{"compound": "bare m-ZrO2(001) surface", "system": "surface Zr atom (bonded to 6 O, and to O of the adsorbate; 1.1 Å below the adsorbate-free surface's top heavy atom) beside reacted MeOH (split into CH3O (on Zr) and H (on O)), adsorbed at an areal density of 0.93/nm²", "method": "PBEsol ΔSCF on r2SCAN+rVV10 geometries", "remark": "its lab check passed, but had no case like this; the surface is metastable, as it has a lower form; its calibration, in a metal, may not carry over; other products may be lower; less sure for a transition metal in a compound", "core-level Zr 3d5/2 binding energy (from the vacuum level of the adsorbate-free surface, calibrated to one measured line) [eV]": 187.22}